First-principles data

With HSE, we obtain for a (10-10)-oriented surface of MgPt<sub>2</sub>Ga (P6<sub>3</sub>/mmc, No. 194) (11.0 Å film) a work function of 4.44 eV.
With DFT-LDA, we obtain for GeBiSbTe4 (No. 12) (remark: doubtful: it includes the strain energy of another functional's geometry) an energy of formation of -0.14 eV per atom.